Al4Sb3As (P-43m), (210) surface, ending in half a plane of Al over 2 Sb, from the bulk band edges
functional: r²SCAN+rVV10
ionization energy: 5.12 eV

SnSbSe$_3$ (R3m)
functional: r²SCAN+rVV10
E$_{exf}$: 21.4 meV/Å²
E$_{exfoliation}$: 59 meV atom⁻¹
monolayer DOS at E$_F$: 0.49 per eV per atom
vacuum potential jump across the isolated layer: 0.09 eV
layer thickness between outermost atomic planes: 6.87 angstrom

Mg$_2$PtSi(10$\bar{1}$0) surface (P6$_3$/mmc), terminated by half a layer of Si over Mg$_2$Pt
functional: DFT-r2SCAN
E$_{surf}$: 1.15 J/m^2

spinel MgSc2Se4 (Fd-3m), N on Se's site
functional: r²SCAN with HSE06 band edges
(-1/0) level relative to the valence band maximum: 0.06 eV
(-1/0) level's depth below the conduction band minimum: 1.98 eV

Zr$_4$AlC$_2$(021) surface (Cmcm), terminated by Zr over C
functional: DFT-r2SCAN
electron work function: 3.00 eV

MgZn2S3 (Imm2), (010) surface, ending in ZnS over MgS
functional: DFT-r2SCAN
azimuthally averaged tensile surface stress: 0.1 N/m

Ag$_2$TiO$_3$(110) surface (C2/c), terminated by half a layer of Ag over O, from the bulk band edges
functional: DFT-HSE06
electron affinity χ: 3.54 eV

ScAlN$_2$ (Pmc2$_1$), N self-interstitial
functional: r²SCAN with HSE06 band edges
(+1/+2) level relative to the valence band maximum: 0.66 eV
(+1/+2) level's depth below the conduction band minimum: 3.57 eV
(0/+1) level relative to the valence band maximum: 1.08 eV
(0/+1) level's depth below the conduction band minimum: 3.14 eV
(-1/0) level relative to the valence band maximum: 1.79 eV
(-1/0) level's depth below the conduction band minimum: 2.44 eV

CuAlTeS (I$\bar{4}$2d), random solid solution
functional: r²SCAN+rVV10
formation energy per atom: -0.63 eV atom⁻¹

MgSeO3 (Pnma), Mg vacancy, in the growth that favours it most
functional: r²SCAN with HSE06 band edges
E$_{form}$ at the VBM (q = +2): 2.83 eV
E$_{form}$ at the VBM (q = -1): 3.98 eV
E$_{form}$ at the VBM (q = -2): 5.75 eV

VO(S$_2$O$_7$)(SO$_4$) (P$\bar{1}$), (001)-oriented surface, terminated by O over 2 O
functional: r²SCAN+rVV10
remark: The electron affinity lies outside the usual range, so it may be wrong
outward displacement of the outermost O atoms relative to the slab centre: -0.08 angstrom

Sc$_5$NiZn$_4$(001) surface (P4/mmm), terminated by Sc over Ni
functional: DFT-r2SCAN
electron work function: 3.24 eV

Li$_4$Sr$_3$Si$_2$N$_6$(11$\bar{1}$) surface (C2/m), terminated by Li over LiSrN
functional: DFT-r2SCAN
outward displacement of the outermost Li atoms relative to the slab centre: -0.02 angstrom

FeMoN$_2$(10$\bar{1}$0) surface (P6$_3$/mmc), terminated by N over FeMo
functional: DFT-r2SCAN
E$_{surf}$: 2.42 J/m^2

SbPO$_4$(101) surface (P2$_1$/m), terminated by O over O and P, from the bulk band edges
functional: r²SCAN+rVV10
electron affinity χ: 3.22 eV

hexagonal antiperovskite Ba3SbN (P63/mmc), Cr on Ba's site
functional: r²SCAN+rVV10 with HSE06 band edges
remark: further charges may be stable
unpaired-spin count for q = +2: 2
unpaired-spin count for q = +1: 3
unpaired-spin count for q = 0: 4